{"formula": "Ge2SbO6", "sg": "P4_2/mnm, tetragonal", "xc": "r2SCAN, from the optical spectrum", "free-carrier plasma energy [eV]": 2.69}
{"formula": "HfSBr", "sg": "R3m, rhombohedral", "xc": "r2SCAN+rVV10, from the optical spectrum", "free-carrier plasma energy [eV]": 1.65}
{"formula": "CoCu6Ga3", "sg": "P4/mmm, tetragonal", "xc": "r2SCAN, from the optical spectrum", "free-carrier plasma energy [eV]": 7.08}
{"formula": "Cu7SnS8", "sg": "F-43m, cubic", "xc": "r2SCAN, from the optical spectrum", "free-carrier plasma energy [eV]": 2.94}
{"formula": "Mg2Hg", "sg": "P6_222, hexagonal", "xc": "r2SCAN, from the optical spectrum", "free-carrier plasma energy [eV]": 5.64}
{"formula": "LiZnSn", "sg": "F-43m, cubic", "xc": "r2SCAN, from the optical spectrum", "free-carrier plasma energy [eV]": 6.90}
{"formula": "La3Mg2P2Se2", "sg": "R-3m, rhombohedral", "xc": "r2SCAN+rVV10, from the optical spectrum", "free-carrier plasma energy [eV]": 3.66}
{"formula": "Mg2Au", "sg": "P6_222, hexagonal", "xc": "r2SCAN, from the optical spectrum", "free-carrier plasma energy [eV]": 6.38}
{"formula": "LaY3NiTe4", "sg": "R3m, rhombohedral", "xc": "r2SCAN, from the optical spectrum", "free-carrier plasma energy [eV]": 4.79}
{"formula": "Ca3LaInO4", "sg": "I4mm, tetragonal", "xc": "r2SCAN, from the optical spectrum", "free-carrier plasma energy [eV]": 2.33}
{"formula": "Fe3Al4Ti9N16", "sg": "P3m1, trigonal", "case": "wavelength: 555, thickness: 200", "xc": "r2SCAN, from the optical spectrum", "free-carrier plasma energy [eV]": 2.48}
{"formula": "Ca4MgIr", "sg": "F-43m, cubic", "xc": "r2SCAN, from the optical spectrum", "free-carrier plasma energy [eV]": 2.09}